Calculated properties

At the HSE06 level, neutral nitrogen at an interstitial site in K₂ZrTaO₆ (Fm-3m) (30-atom supercell, referenced to the pure elements) (remark: doubtful: it includes the strain energy of another functional's geometry) shows a formation energy E_f of -1.57 eV.
According to r2SCAN+SOC, a neutral missing molybdenum atom in B2 W₀.₅Mo₀.₅ (32-atom cell, Mo-rich growth conditions) (remark: doubtful) has a formation energy E_f of 3.52 eV.
At the AM05 level, neutral oxygen at an interstitial site in Mg₃Y₃Rh₂Zn (P31m) (27-atom supercell, referenced to the pure elements) (remark: doubtful: it includes the strain energy of another functional's geometry) shows a formation energy E_f of -4.39 eV.
According to PET-OMat-S (machine-learned potential), a neutral missing germanium atom (next to 2 Au and 1 Ge) in Ba₃Au₂Ge₄ (C2/m) (27-atom supercell, referenced to the pure elements) has a formation energy E_f of 1.19 eV.
According to OFR2, neutral titanium on the nickel site in BaTiNiP₂ (I-4m2) (25-atom supercell, referenced to the pure elements) (remark: doubtful: it includes the strain energy of another functional's geometry) has a formation energy E_f of 0.40 eV.
According to LDA, neutral indium on the scandium site (site 2 of 3) in Y₂Sc₃InN₆ (Pm) (24-atom supercell, referenced to the pure elements) (remark: doubtful: it includes the strain energy of another functional's geometry) has a formation energy E_f of 4.55 eV.
According to LDA, neutral interstitial gallium in Sc₄GaAl₃N₈ (Cm) (32-atom supercell, referenced to the pure elements) (remark: doubtful: it includes the strain energy of another functional's geometry) has a formation energy E_f of 4.85 eV.
At the vdW-DF-C09 level, a neutral Zn-on-Sb antisite in CsTlZn2Sb2 (P-3m1) (24-atom cell, from the pure elements) (remark: doubtful: it includes the strain energy of another functional's geometry) shows a formation energy E_f of 2.23 eV.
At the BEEF-vdW level, a neutral Cu vacancy (12-fold site) in Cu2Ge (P4/nmm) (24-atom cell, Cu-rich) (remark: doubtful: it includes the strain energy of another functional's geometry) shows a formation energy E_f of 0.39 eV.
At the r2SCAN+SOC level, neutral selenium on the tin site in Sn₂PtSe₆ (P-31m) (27-atom supercell, referenced to the pure elements) (remark: doubtful: it includes the strain energy of another functional's geometry) shows a formation energy E_f of 2.03 eV.
At the PBEsol level, a neutral Rh-on-P antisite (9-fold site) in TaRhP (P31m) (27-atom cell, from the pure elements) shows a formation energy E_f of 2.05 eV.
According to r2SCAN, neutral nickel on the ruthenium site (next to 9 Al, 1 Ni and 4 Ru) in Ru₂NiAgAl₆ (Amm2) (30-atom supercell, referenced to the pure elements) has a formation energy E_f of 1.26 eV.
At the r2SCAN+SOC level, neutral interstitial palladium in Ca₂Pd₃Sb₄ (I4/mmm) (36-atom supercell, referenced to the pure elements) (remark: doubtful: it includes the strain energy of another functional's geometry) shows a formation energy E_f of 0.15 eV.
At the HSE06 level, neutral zinc on the titanium site in MgTi₂Pt₂CuZn₂ (P-4m2) (32-atom supercell, referenced to the pure elements) (remark: doubtful: it includes the strain energy of another functional's geometry) shows a formation energy E_f of 0.83 eV.
According to r2SCAN+D3(BJ)-ATM, a neutral missing rhodium atom in CaRh₃Ga₂ (P6/mmm) (36-atom supercell, referenced to the pure elements) has a formation energy E_f of 1.42 eV.
According to r2SCAN, a neutral missing tin atom in Sc₆AlSn (P4/mmm) (32-atom supercell, referenced to the pure elements) has a formation energy E_f of 4.24 eV.